compound, system, functional, remark, standard free energy change ΔG° at 25 °C [kJ/mol]
"aqueous conversion of [Hf(C3H2O4)(OH)2(H2O)3] (distorted pentagonal bipyramidal, singlet, ligand bound by 2 carboxyl O) to [Hf(C3H2O4)(OH)2(H2O)2] (octahedral, singlet, ligand bound by 2 carboxyl O)", "balanced by liquid water; ligand, in any protonation state: malonate", ωB97M-V/SMD//B3LYP-D4 with no outer waters, not checked against measurements, -10.5
"aqueous conversion of [WO3(OH)]⁻ (tetrahedral, singlet) to [WO2(OH)3(H2O)]⁻ (octahedral, singlet)", balanced by liquid water, LC-ωPBE-D3(BJ)/SMD//B3LYP-D4 with no outer waters, not checked against measurements, 34.2
"aqueous conversion of [Bi(NH3)5(H2O)2]³⁺ (distorted pentagonal bipyramidal, singlet) to [Bi(NH3)5]³⁺ (square pyramidal, singlet)", balanced by liquid water, LC-ωPBE-D3(BJ)/SMD//B3LYP-D4 with no outer waters, not checked against measurements, -13.8
"the aqueous conversion of [Ge(C2H4NO2)(OH)3(H2O)] (distorted octahedral, singlet, ligand bound by 1 amine N and 1 carboxyl O) to [Ge(C2H5NO2)(OH)4] (trigonal bipyramidal, singlet, ligand bound by 1 carboxyl O, protonated at amine N)", "balanced by liquid water; ligand, in any protonation state: glycinate", PBE0-D3(BJ)/SMD//B3LYP-D4 with no outer waters, not checked against measurements, 1.4